DFT results

Compound & Case & Theory & Remark & Result \\
\hline
freestanding (001)-oriented ZrO2 thin film 6 cation layers thick, cut from the ferroelectric orthorhombic Pca2_1 phase & polar axis c, 1×2 cell, with 2 × (OH⁻ added on the positive face and H⁺ added on the negative face), doped with 2 Dy for Zr and 1 O vacancy per 53 Å² cell, dopants in the middle layers & PBEsol on r²SCAN+rVV10 geometries & not checked against measurements; the doped film is only metastable; includes a rearrangement of a face; sensitive to the arrangement of H; its sign can depend on which middle layer the dopants took & ΔE_vac(doped) − ΔE_vac(undoped) with ΔE_vac taken as positive minus negative polar face -1.33 eV \\
unsupported (001) nanosheet comprising 6 cationic layers of m-Hf0.5Zr0.5O2 (P21/c) & Hf and Zr in alternate planes, 2×1 cell, bare, doped with 2 In for Hf and 1 O vacancy per 53 Å² cell, dopants in the middle layers & PBEsol on r²SCAN+rVV10 geometries & not checked against measurements; its sign can depend on which middle layer the dopants took & change with doping in E_vac(high) − E_vac(low), with high and low denoting the faces as ranked before doping -0.29 eV \\